First-principles data

When Bi3TiAl2O9 in P4/mmm, no. 123 (at 12 GPa) is calculated with GGA-PBE, the density of states within about 0.4 eV of the Fermi energy is 0.182 states/eV per atom.

When Ti3C2Si in P63/mmc (+3% biaxial strain in the (0001) plane, other dimensions held) is calculated with GGA-PBE, the density of states within about 0.4 eV of the Fermi energy is 0.332 states/eV per atom, the strain-induced change in total energy is 28.32 meV per atom and the average in-plane stress (σ_xx + σ_yy)/2 (tensile > 0) is 11.90 GPa.

When WTeReO9 in P3m1 is calculated with GGA-PBE (remark: doubtful: the average over energy may be far from the value at the Fermi level itself, and can even change the other way), the density of states within about 0.4 eV of the Fermi energy is 0.250 states/eV per atom.

When Ta2WMo3C6 in Cm, no. 8 is calculated with GGA-PBE, the density of states within about 0.4 eV of the Fermi energy is 0.466 states/eV per atom.

We ran GGA-PBEsol on LaIr3 in R-3m, no. 166 ((0001) biaxial strain, ε = +1.6%) (remark: doubtful: the average over energy may be far from the value at the Fermi level itself, and can even change the other way) and found that its density of states within about 0.4 eV of the Fermi energy is 0.885 states/eV per atom.

We ran r²SCAN+D3(BJ) on Au8TeS3Se4 in P3m1 (remark: doubtful) and found that its density of states within about 0.4 eV of the Fermi energy is 0.354 states/eV per atom.

When Fe5Co3B4 in Cm, no. 8 ((010) biaxial strain, ε = -1.6%) is calculated with DFT-LDA (remark: doubtful), the density of states within about 0.4 eV of the Fermi energy is 1.008 states/eV per atom.